Crystal, Space group, Method, Wavenumber of the lowest-lying optical phonon at the Brillouin zone centre (negative if imaginary) [cm-1]
Cu6NiSc2, "C2/m, no. 12", MACE-MPA-0 (machine-learned potential), 98.89